With r2SCAN, we obtain for interstitial Cu at the core of the 30° Shockley partial dislocation with P core atoms in indium phosphide in F-43m, cubic (Burgers vector 1/6⟨112⟩, line along ⟨110⟩, glide plane (111), core structure: glide set, with its core atoms paired along the line, one defect per 16.7 Å of line) (remark: this method missed its lab check in Si; includes the potential of a charged line, which depends on the cell) a defect–dislocation binding energy at midgap E<sub>F</sub>, q = -1 at the core and q = +1 in the bulk, positive for attraction of 0.82 eV and a defect–dislocation binding energy for q = +1, positive for attraction of 0.15 eV. With r2SCAN, we obtain for interstitial Cu atom at the Al-type core of a perfect 60-degree dislocation in aluminum arsenide in F-43m, cubic (Burgers vector 1/2⟨110⟩, line along ⟨110⟩, glide plane (111), core structure: glide set, with a 5/7 ring and a single period, one defect per 16.1 Å of line) (remark: this method missed its lab check in Si) a defect–dislocation binding energy for q = 0, positive for attraction of 1.53 eV. Calculations on phosphorus on the carbon sublattice at the C core of a basal 90° Shockley partial in silicon carbide in P6<sub>3</sub>mc, hexagonal (4H polytype, Burgers vector 1/3⟨1-100⟩, line along ⟨11-20⟩, glide plane (0001), core structure: glide set, with the single-period reconstruction, one defect per 12.3 Å of line) with HSE06 on r²SCAN geometries (remark: the same calculation in r2SCAN missed its lab check in Si; the clean core has a lower form, which was corrected for; the core shifts or is rebuilt, so it depends on the defects' spacing) yield a defect–dislocation binding energy for q = +1, positive for attraction of 1.74 eV. With dielectric-dependent r²SCAN hybrid on r²SCAN geometries, we obtain for Al-site Cd at the 30° P-core Shockley partial in aluminum phosphide in F-43m, cubic (Burgers vector 1/6⟨112⟩, line along ⟨110⟩, glide plane (111), core structure: glide set, with its core atoms paired along the line, one defect per 15.5 Å of line) (remark: the same calculation in r2SCAN missed its lab check in Si; includes the potential of a charged line, which depends on the cell) a defect–dislocation binding energy for q = -1, positive for attraction of 0.65 eV. Calculations on Y replacing Ga at an edge-type threading dislocation with an a-type Burgers vector in gallium nitride in P6<sub>3</sub>mc, hexagonal (Burgers vector 1/3⟨11-20⟩, line along [0001], glide plane (1-100), core structure: 5/7 ring, one defect per 10.4 Å of line) with HSE06 on r²SCAN geometries (remark: the same calculation in r2SCAN missed its lab check in Si) yield a defect–dislocation binding energy at E<sub>F</sub> = E<sub>V</sub> + 1.6 eV, positive for attraction of 1.82 eV and a defect–dislocation binding energy at E<sub>F</sub> = E<sub>V</sub> + 2.8 eV, positive for attraction of 2.37 eV. With HSE06 on r²SCAN geometries, we obtain for Ga-site Au at a perfect 60° dislocation with Ga core in gallium arsenide in F-43m, cubic (Burgers vector 1/2⟨110⟩, line along ⟨110⟩, glide plane (111), core structure: glide set, with a 5/7 ring and a single period, one defect per 16.0 Å of line) (remark: the same calculation in r2SCAN missed its lab check in Si; includes the potential of a charged line, which depends on the cell) a defect–dislocation binding energy at E<sub>F</sub> = E<sub>V</sub> + 0.17 eV, positive for attraction of 1.80 eV and a defect–dislocation binding energy at E<sub>F</sub> = E<sub>V</sub> + 1.08 eV, positive for attraction of 1.60 eV. With r2SCAN, we obtain for interstitial Ti at the full screw dislocation core in germanium in Fd-3m, cubic (Burgers vector 1/2⟨110⟩, line along ⟨110⟩, core structure: glide set, reconstructed with a double period, one defect per 16.1 Å of line) (remark: this method missed its lab check in Si; the core shifts or is rebuilt, so it depends on the defects' spacing) a defect–dislocation binding energy at E<sub>F</sub> = E<sub>V</sub> + 0.05 eV, positive for attraction of 1.01 eV and a defect–dislocation binding energy at E<sub>F</sub> = E<sub>V</sub> + 0.15 eV, positive for attraction of 1.17 eV. With dielectric-dependent r²SCAN hybrid on r²SCAN geometries, we obtain for Ta on Si's site at the Frank partial of vacancy type in Si in Fd-3m (Burgers vector 1/3⟨111⟩, line along ⟨110⟩, fault plane (111), core structure: 5/7 ring, with every atom fourfold, one defect per 15.4 Å of line) (remark: the same calculation in r2SCAN missed its lab check) a defect–dislocation binding energy for q = 0, positive for attraction of 2.13 eV. With dielectric-dependent r²SCAN hybrid on r²SCAN geometries, we obtain for Ga-site Si at the 90° Sb-core Shockley partial in gallium antimonide in F-43m, cubic (Burgers vector 1/6⟨112⟩, line along ⟨110⟩, glide plane (111), core structure: glide set, with the double-period reconstruction, one defect per 17.3 Å of line) (remark: the same calculation in r2SCAN missed its lab check in Si; the core shifts or is rebuilt, so it depends on the defects' spacing; includes the potential of a charged line, which depends on the cell; an electronic state is unsure) a defect–dislocation binding energy at midgap E<sub>F</sub>, q = -1 at the core and q = +1 in the bulk, positive for attraction of 0.39 eV. With dielectric-dependent r²SCAN hybrid on r²SCAN geometries, we obtain for interstitial magnesium at an undissociated basal-plane screw dislocation in aluminum nitride in P6<sub>3</sub>mc, hexagonal (Burgers vector 1/3⟨11-20⟩, line along ⟨11-20⟩, core structure: shuffle set, in the middle of a six-membered ring, one defect per 12.4 Å of line) (remark: the same calculation in r2SCAN missed its lab check in Si; the core shifts or is rebuilt, so it depends on the defects' spacing) a defect–dislocation binding energy at midgap E<sub>F</sub>, q = +1 at the core and q = +2 in the bulk, positive for attraction of 2.33 eV.